With HSE06 hybrid DFT, we obtain for Ba2ZnO3 in Pnma a ρ of 6.262 g/cm^3, a ⟨dNN⟩ of 2.218 Å, a cell parameter a of 7.630 Å, a unit-cell edge length b of 3.678 Å, a c lattice constant of 14.67 Å and an average first-shell bond length around the Ba site of 2.773 Å.
Calculations on Al2Cu2Pt in Cm, no. 8 with HSE06 hybrid DFT yield a calculated electronic band gap of 0.00 eV.
Calculations on tetragonal copper nitroprusside (CuFeC5N6O) (+2.4% (001) biaxial strain) with r2SCAN meta-GGA (remark: without LO-TO splitting) yield a top zone-centre optical mode of 2249 cm^-1.
With HSE12s, we obtain for AlGaCuTi in Pmmm, no. 47 (at the lattice parameters of HfCuGaAl) a lowest optical phonon frequency at Γ (imaginary shown as negative) of 103.2 cm^-1.